compound & symmetry & theory & result & observed \\
\hline
Al4C2SeS & P3m1 & hybrid DFT (HSE06) & V/N 17.2 Å³ per atom & - \\
Fe$_7$Ni$_5$ (061) & No. 65 & DFT (r2SCAN) & surface formation energy 2.30 J/m2 & - \\
face-centered cubic Au (111) & - & RPBE & surface formation energy 0.54 J/m2 & Au (fcc, Fm-3m): mean surface energy 1.4 J/m² \\
BaCu8P4 & I4/m & DFT (r2SCAN) & bulk modulus 102 GPa & - \\